HSE06 on r2SCAN geometries run on amorphous InGaZnO4 of low density (5.53 g/cm³), O atom (bonded to 2 Ga and 1 Zn; 3.44 Å from the defect) at interstitial H (charge -1; as a hydroxyl; nearest metals Zn at 2.4 Å, Zn at 2.4 Å, Ga at 2.5 Å, In at 2.9 Å and Ga at 2.9 Å) (remark: such values missed their lab check; a learned potential made the glass; metals trap two of the electrons, and in HSE06 such forms are almost never as stable as charge +1; includes a lasting rearrangement of the glass) finished: ¹⁷O quadrupole coupling C_Q (eQV_zz/h) = 4.80 MHz